First-principles data

| Formula | Symmetry | Method | Relative change in cell parameter a (%) for a relative volume change of 1% | per cent change in b-axis length for a unit-cell volume change of 1 per cent | Percent expansion of the c axis for 1% volume expansion |
|---|---|---|---|---|---|
| WY3B7 | Cmcm | r2SCAN meta-GGA | 0.34 | 0.37 | 0.29 |
| PbZrO3 | Amm2 | r2SCAN meta-GGA | 0.27 | 0.25 | 0.48 |